Computed values

| Formula | Symmetry | Case | Method | Remark | Computed bandgap energy [eV] |
|---|---|---|---|---|---|
| Nb-W-Rh-Ni compound NbWRh₂Ni₄ | Cmmm | - | LDA | - | 0.00 |
| Ba-Rh-Zn compound BaRh₂Zn | R3m | (112̄0) facet, 4.4-Å-thick slab | HISS+SOC | doubtful | 0.29 |
| V-Mo compound VMo₈ | I4/mmm | (110) facet, 13.2-Å-thick slab | AM05 | - | 0.00 |
| vanadium iridium carbide V₂IrC | R3m | - | HSEsol | - | 0.00 |
| BiSe₄Te | P2/m | two-dimensional (2D) nanosheet, 2L | r2SCAN | - | 0.00 |
| ordered Ca₂NCl₀.₅I₀.₅(112̄0) slab | R3̄m | 9.2-Å-thick slab | HSE06 | - | 1.90 |
| IrSiTe(001) slab | P2₁/c | 5.8-Å-thick slab | WC | - | 0.00 |
| GeHgS(112̄0) slab | P3m1 | 10.7-Å-thick slab | r2SCAN | - | 1.26 |